Computed values

Ca4NiPt3Ga2 (space group Cm) by hybrid DFT (HSE06) => mean atomic volume 21.0 Å³/atom
ordered ScP0.8As0.2 (space group Immm) by r2SCAN+D3(BJ)-ATM => mean atomic volume 18.9 Å³/atom
Ba2RuRhSi2 (space group P-4m2) by PET-MAD-S 1.6 (machine-learned potential) => mean atomic volume 25.7 Å³/atom
BeCu4S4Te (space group R3m) by HSEsol => mean atomic volume 17.4 Å³/atom
LiNaHgF6 (space group P312) by HISS+SOC => mean atomic volume 13.2 Å³/atom
BeCdHgZnS4 (space group Pm) by PET-MAD-S 1.6 (machine-learned potential) => mean atomic volume 20.9 Å³/atom
InGa4P5 (space group Imm2) by GFN1-xTB (tight binding) => mean atomic volume 23.0 Å³/atom
Ga2Al2BiSb3 (space group C2) by DFT-PBEsol => mean atomic volume 29.6 Å³/atom
rock-salt hafnium monocarbide (space group Fm-3m), +1.5% uniaxial strain along [110] by DFT-PBEsol => mean atomic volume 12.3 Å³/atom
CsKSb2O4 (space group C2) by B3PW91 => mean atomic volume 24.4 Å³/atom
SnSO (space group P2_12_12) by r2SCAN+rVV10 => mean atomic volume 18.7 Å³/atom
Mg4Mn4Si3Ge (space group I4mm) by DFT-PBEsol (remark: not the ground state) => mean atomic volume 15.2 Å³/atom